First-principles data

At the RPBE + transition-state theory with r2SCAN vibrations level, a Si self-interstitial in hexagonal VSi2 (space group P6_222) (remark: the same calculation in r2SCAN missed its lab check on diffusion in compounds) shows a log10 D_defect (cm²/s) at 300 °C, in-plane (⊥ c) of -8.2.
At the r2SCAN + transition-state theory with r2SCAN vibrations level, the Rh vacancy on Si-terminated MnP-type RhSi(001) (ideal cut, lowest-energy termination) (remark: this method missed its lab check on pure metals' adatoms; a lower path may exist; may depend on the cell's size; this ideal face wouldn't be stable in equilibrium) shows a decimal logarithm of the defect diffusivity in cm²/s for surface migration along [010] at 300 °C of -10.6.